First-principles data

Sc2Co3Pt (R-3m)
functional: DFT (PBEsol)
E$_f$: -0.6 eV per atom

RhNiP (P4/nmm), Al substituting for Ni, 1 in 8
functional: hybrid DFT (HSE06)
electronic DOS in a window of about ±0.4 eV centered on the Fermi energy: 0.241 states/eV per atom

ordered Cd$_{0.5}$Zn$_{0.5}$Se (C2, monoclinic), Bi$_{\mathrm{Se}}$ (next to 1 Cd and 3 Zn), 1 out of 18
functional: DFT (r2SCAN)
substitution energy: 3.0 eV

Zr3NbBi, (001) film, about 11 Å thick (on the ordered crystal's own axes), with Sn for the outermost Bi
functional: rMS-RPBEl
vacuum work function: 4.2 eV

MnFe2Al (I4/mmm), Ga substituting for Al, 1 in 8
functional: DFT (PBEsol)
net spin magnetization integrated over the cell: 0.043 μB
maximum spin magnetic moment on a single atom: 2.174 μB

(11$\bar{2}$0) AlCuTi surface (P$\bar{6}$m2, hexagonal), 8.4 Å slab
functional: hybrid DFT (HSE06)
calculated band-gap energy: 0.0 eV

As$_3$Ga$_3$InP (R3m, rhombohedral), Pb$_{\mathrm{In}}$, 1 out of 4
functional: hybrid DFT (HSE06)
remark: doubtful
calculated maximum gap around the Fermi energy: 0.373 eV

BMn$_2$Rh$_6$ (Fm$\bar{3}$m, cubic)
functional: PET-OMat-S (machine-learned potential)
isotropic aggregate V$_P$: 5.615 km s⁻¹
polycrystalline shear wave velocity: 2.797 km s⁻¹
Debye characteristic temperature from elastic data: 394.6 K

CuGe$_4$Ir$_3$Sr$_2$ (C222, orthorhombic)
functional: AM05
electronic DOS in a window of about ±0.4 eV centered on the Fermi energy: 0.580 states/eV per atom

AsPd$_5$Sc (P4/mmm, tetragonal), Si$_{\mathrm{As}}$, 1 out of 4
functional: DFT (r2SCAN)
unit cell dimension a: 3.992 Å
c lattice constant: 6.969 Å
mean dopant-site bond length (CN = 8): 2.461 Å
atomic volume change ΔΩ/Ω$_0$: -0.981 %

AgCu$_2$GaS$_4$ (Pmn2$_1$, orthorhombic), Ag$_{\mathrm{Ga}}$[0], 32-atom cell, chemical potentials of the pure elements
functional: optB88-vdW
remark: doubtful: it includes the strain energy of another functional's geometry
formation enthalpy: 2.6 eV

P$_3$SeY$_4$ (I4/mmm, tetragonal), Bi$_{\mathrm{Y}}$ (next to 5 P and 1 Se), 1 out of 16
functional: M06-SX
electronic DOS in a window of about ±0.4 eV centered on the Fermi energy: 0.169 states/eV per atom

(100) BaSiSr surface (Pnma, orthorhombic), 12.6 Å slab
functional: r2SCAN+SOC
remark: doubtful: it includes the strain energy of another functional's geometry
surface formation energy: 0.5 J m-2

(001) Ba$_2$Bi$_4$Mg$_2$Sc surface (C2/m, monoclinic), 14.4 Å slab
functional: DFT (r2SCAN)
average nearest-neighbor distance: 3.034 Å
slab thickness d between the centres of the outermost atoms: 12.50 Å
shortest interatomic distance d$_{min}$: 2.823 Å

(001) As$_2$CuMn$_2$O$_8$ surface (P$\bar{1}$, triclinic), 12.3 Å slab
functional: r2SCAN+rVV10
maximum spin magnetic moment on a single atom: 4.307 μB

(11$\bar{2}$0) AgMgSrZn surface (R3m, rhombohedral), 7.0 Å slab
functional: BEEF-vdW
remark: doubtful: it includes the strain energy of another functional's geometry
surface formation energy: 0.6 J m-2

beta1-AlCu$_3$, Cr$_{\mathrm{Cu}}$ (next to 4 Al and 4 Cu), 1 out of 24
functional: AM05
remark: doubtful
net spin magnetization integrated over the cell: 2.908 μB

CoH$_6$K$_2$O$_8$P$_2$ (C2/m, monoclinic)
functional: BLYP
maximum spin magnetic moment on a single atom: 2.585 μB

LaIrRhSnP (P4/nmm), (100) surface, 6.2 Å film
functional: DFT (r2SCAN)
vacuum work function: 3.9 eV

BaCu$_2$Rb$_9$Sb$_4$ (Cm, monoclinic), close dopant pair
functional: DFT (LDA)
remark: doubtful: it includes the strain energy of another functional's geometry
pair interaction energy E$_{int}$ (negative values indicate attraction): -0.708 eV

SrAgIn (P-62m), (10-10) surface, 20.2 Å film
functional: HISS
electronic DOS in a window of about ±0.2 eV centered on the Fermi energy: 0.482 states/eV per atom

RhPd14Ag (Amm2)
functional: DFT (r2SCAN)
remark: doubtful
electronic DOS in a window of about ±0.4 eV centered on the Fermi energy: 1.266 states/eV per atom
spin polarisation of the electronic states near the Fermi level: -35.67 %

Ti2CoNiGe2 (Pmc21)
functional: DFT (LDA)
remark: doubtful: it includes the strain energy of another functional's geometry
E$_f$: -0.7 eV per atom

Bi$_2$HfO$_2$S$_4$Sr (P1, triclinic)
functional: BEEF-vdW
remark: doubtful: it includes the strain energy of another functional's geometry
mixing energy relative to SrBi$_2$HfO$_6$ and SrBi$_2$HfS$_6$ in the R3 structure: -21.16 meV per atom

(001) pyroxene CoGe$_2$O$_6$Sr surface, 5.3 Å slab
functional: hybrid DFT (HSE06)
calculated band-gap energy: 3.8 eV

AsGa$_5$In$_3$P$_7$ (Pmm2, orthorhombic), In$_{\mathrm{P}}$[0] (site 1 of 7), 32-atom cell, chemical potentials of the pure elements
functional: DFT (r2SCAN)
remark: doubtful
formation enthalpy: 2.8 eV

Cr$_3$CsK$_2$Te$_6$ (C2/m, monoclinic)
functional: hybrid DFT (HSE06)
magnetic moment: 0.8 μB per atom

(101) Mg$_2$Rh$_2$Zn surface (P4/mbm, tetragonal), 13.2 Å slab
functional: hybrid DFT (HSE06)
vacuum work function: 3.8 eV

Sb$_4$Te$_3$ (R$\bar{3}$m, rhombohedral), S$_{\mathrm{Te}}$ (3-fold site), 1 out of 12
functional: DFT (r2SCAN)
substitution energy: 0.0 eV

InPdTi$_6$ (Pm$\bar{3}$, cubic)
functional: DFT (r2SCAN)
unit cell dimension a: 5.133 Å

(110) FeNTi$_3$ surface (Cmcm, orthorhombic), 5.7 Å slab
functional: DFT (PBEsol)
vacuum work function: 3.1 eV

C$_2$CsO$_2$ (C2/m, monoclinic), N$_{\mathrm{C}}$, 1 out of 16
functional: DFT (LDA)
remark: doubtful
calculated maximum gap around the Fermi energy: 1.019 eV